DFT results

| Formula | Symmetry | Method | Density [g/cm³] | Energy above competing phases [meV/atom] | Cohesive energy [eV/atom] |
|---|---|---|---|---|---|
| Ag3S4Sb | Pmn2_1, orthorhombic | r2SCAN | 4.92 | 9 | 3.05 |
| N3ScY2 | P-3m1, trigonal | r2SCAN | 5.40 | 52 | 6.42 |